Simulation summary

- Al5ZnHf6 [Cmmm, no. 65]: PET-OMat-S (machine-learned potential) wavenumber of the lowest-lying optical phonon at the Brillouin zone centre (negative if imaginary) 63.82 cm-1
- Nb3Ni2 [P63/mmc]: PBEsol wavenumber of the lowest-lying optical phonon at the Brillouin zone centre (negative if imaginary) 70.93 cm-1
- SnCoMg [P4/nmm, no. 129]: PET-OMat-S (machine-learned potential) wavenumber of the lowest-lying optical phonon at the Brillouin zone centre (negative if imaginary) 99.71 cm-1
- Al3N2As [I-4m2, no. 119], +1.5% biaxial (001) strain at constant perpendicular cell length: PET-OMAD-S (machine-learned potential) wavenumber of the lowest-lying optical phonon at the Brillouin zone centre (negative if imaginary) 143.8 cm-1
- Cd2NiC10N4O8H14Cl4 [P-1, no. 2]: PET-OMat-S (machine-learned potential) wavenumber of the lowest-lying optical phonon at the Brillouin zone centre (negative if imaginary) 48.12 cm-1
- YMg4La3 [P4/mmm, no. 123]: WC wavenumber of the lowest-lying optical phonon at the Brillouin zone centre (negative if imaginary) 61.66 cm-1
- InNi2U [Fm-3m, no. 225], ε_biax = +3.6% in the (001) plane: BEEF-vdW wavenumber of the lowest-lying optical phonon at the Brillouin zone centre (negative if imaginary) 12.98 cm-1
- Co2VSi2 [I4/mmm]: HSE06 wavenumber of the lowest-lying optical phonon at the Brillouin zone centre (negative if imaginary) 128.2 cm-1